Calculated properties

[r2SCAN+rVV10] HfO2(-111) (monoclinic, fluorinated surface, 18.3 F/nm²), ligand transfer F* + SiH4 → H* + SiH3F, which hands H to a top Hf atom (originally bonded to 5 F and 3 O), surface area of 1.31 nm² per cell (remark: the starting site has a lower form; the surface is metastable, as it has a lower form): r(H-Hf) at the TS, bond formed = 1.92 angstrom, r(Si-F) at the TS, bond formed = 1.84 angstrom, Si-H separation at the saddle point (bond broken in the reaction) = 1.68 angstrom, F-Hf separation at the saddle point (bond broken in the reaction) = 2.11 angstrom, lower bound on the imaginary frequency of the transition state = 207 1/cm